Calculated properties

Task: estimate the WC result for trigonal LaAlP2 (space group P3m1, No. 156).
Answer: heat of formation -0.61 eV/atom